DFT-r2SCAN predicts that Cl substituting for Ti at the metastable form of the coincidence interface of C54 TiSi2(001) with N-terminated wurtzite AlN(000-1) (most stable site, one solute atom per 0.79 nm², matched at 4:9 surface cells, rotated by 0.1°, AlN strained by 2.5% and 1.9%, with a the shortest axis and c the longest) (remark: an idealized interface, with no sites tried inside the AlN; the clean interface may be only metastable) has a solute-to-nearest-Ti distance for the Cl solute of 2.47 angstrom, a solute-to-nearest-Si distance for the Cl solute of 2.50 angstrom, a solute-to-nearest-N distance for the Cl solute of 2.72 angstrom, a solute-to-nearest-Al distance for the Cl solute of 2.87 angstrom, a Cl solute charge from Bader analysis of -0.76 e and a Voronoi atomic volume of segregated Cl of 19.8 Å^3.
DFT-r2SCAN gives Cl substituting for Ni at the coincidence interface of Si-terminated NiSi2(111) with Ti-terminated TiN(111) (energetically preferred site, 0.88 nm² of interface per solute atom, 7:12 surface cells matched at 10.9°, mismatch strain of -2.8% and -2.8% taken up by TiN) (remark: an idealized interface, with no sites tried inside the TiN) a solute-to-nearest-Ti distance for the Cl solute of 2.29 angstrom, a solute-to-nearest-Si distance for the Cl solute of 2.60 angstrom, a Cl solute charge from Bader analysis of -0.89 e, a Hirshfeld-projected local moment on the Cl impurity atom of 0.00 μ_B and a Voronoi atomic volume of segregated Cl of 15.8 Å^3.
DFT-r2SCAN predicts that chlorine substituted for silicon at the (011) twin boundary in C54-structured TiSi2 (most stable site, one solute atom per 1.13 nm², with a the shortest axis and c the longest) has a solute-to-nearest-Ti distance for the Cl solute of 2.49 angstrom, a solute-to-nearest-Si distance for the Cl solute of 2.84 angstrom, a Cl solute charge from Bader analysis of -0.81 e and a Voronoi atomic volume of segregated Cl of 16.1 Å^3.